We ran r²SCAN on Cd1 K1 Na1 Te2 (space group I-4m2, #119) and found that its calculated smallest direct gap is 1.501 eV.
We ran HSE06 on As1 B1 Ca3 O3 (space group P6_3/mmc, #194) and found that its calculated smallest direct gap is 3.050 eV.
We ran HSE12 on Br3 Hg1 (space group C2, #5) (remark: doubtful: it relaxed to a cell whose proportions differ from the given one's by over 8%) and found that its calculated smallest direct gap is 3.645 eV.
We ran DD-r2SCANH+SOC on K3NbS4 (space group I-43m) (on the lattice of Tl3NbS4) and found that its calculated smallest direct gap is 4.123 eV.
We ran AK13 on Cd1 Se1 (space group R3m, #160) and found that its calculated smallest direct gap is 2.056 eV. Experimentally, Cd1 Se1 (P63mc) has a band gap of 1.74 eV (300 K).
We ran HSE06 on Hf1 O7 Si2 Sn1 (space group C2, #5) and found that its calculated smallest direct gap is 4.178 eV.
We ran HSE06 on F6 Li1 V1 (space group C2/m, #12) (+2.4% axial strain in the [001] direction) and found that its calculated smallest direct gap is 4.954 eV.
When Li1 Na2 Sb1 (space group F-43m, #216) is calculated with DD-RSH-CAM, the calculated smallest direct gap is 1.608 eV.
When Hf3TiRh4Bi4 (space group P-43m) is calculated with DD-r2SCANH, the calculated smallest direct gap is 1.118 eV.
We ran HSE03 on As2 Li2 Rb1 Sc1 (space group P-3m1, #164) and found that its calculated smallest direct gap is 1.438 eV.
When diamond (C) (+3% equibiaxial strain in (110)) is calculated with LDA, the calculated smallest direct gap is 4.770 eV. As measured, unstrained C (diamond, Fd-3m) has a smallest direct gap of 7.2 eV (298 K).
When Sc2Te3 (space group P-3m1) is calculated with r2SCANh, the calculated smallest direct gap is 1.948 eV.